First-principles data

- Br4Cl2TiTl2 [C2/m, #12]: HISS+SOC calculated minimum direct band gap 3.135 eV, harmonic average of the effective mass of holes over crystal directions 0.855 m0
- In2GaAlTe4 [I-42m], (100) surface, 4.1 Å film: HISS calculated minimum direct band gap 1.106 eV
- pyroxene-type BiGaO3: HISS calculated minimum direct band gap 3.779 eV
- Li2PbF6 (lithium hexafluoroplumbate(IV)) [P-31m, #162], (11-20) slab, t_film = 10.1 Å: HISS calculated minimum direct band gap 3.082 eV
- CaOCl [C2/m], sheet, 3 layers: HSE06+D3 calculated minimum direct band gap 5.441 eV, harmonic average of the effective mass of holes over crystal directions 1.644 m0
- B2Ba2CdO6, (100) thin film, thickness ~8 Å, Ca replacing the outermost Ba atoms: HSE calculated minimum direct band gap 4.092 eV
- ZnInGeAs3 [Cm], (010) surface, 4.1 Å film: SOGGA calculated minimum direct band gap 1.317 eV
- Sr2AgBi [Fm-3m], (110) surface, 11.2 Å film: HSE calculated minimum direct band gap 0.526 eV